Task: estimate the HSE result for La2RhZn3 (space group Pmm2).
Answer: density of states within about 0.4 eV of the Fermi level 0.617 states/eV per atom

Task: estimate the GGA-PBEsol result for the Cu_Ni defect (site 2 of 4) in Pt3PdNi4 (space group P4mm) (25% Cu substitution).
Answer: density of states within about 0.4 eV of the Fermi level 1.298 states/eV per atom, spin polarisation near the Fermi level -38.76 %, net spin moment of the cell 3.385 μB and largest spin moment on one atom 0.826 μB

Q: What does r²SCAN give for a two-dimensional (2D) nanosheet of NbMoSe4?
A: The density of states within about 0.4 eV of the Fermi level is 0.509 states/eV per atom.

Q: What does TASK give for Nb2VMo5 (space group I4/mmm)?
A: The density of states within about 0.4 eV of the Fermi level is 0.550 states/eV per atom.